Simulation summary

[DFT (r2SCAN)] amorphous InGaZnO4 with a low mass density of 5.53 g cm⁻³, Ga atom (bonded to 4 O; 2.39 Å from the defect) at interstitial H (charge -1; as a hydroxyl; nearest metals Ga at 2.4 Å, In at 2.6 Å, In at 2.8 Å, Ga at 2.8 Å and In at 2.8 Å) (remark: such values missed their lab check; a learned potential made the glass; the structure isn't a minimum in HSE06; metals trap two of the electrons, and in HSE06 such forms are almost never as stable as charge +1; includes a lasting rearrangement of the glass): quadrupole coupling C_Q of ⁷¹Ga = 8.1 MHz, field-gradient asymmetry η = 0.30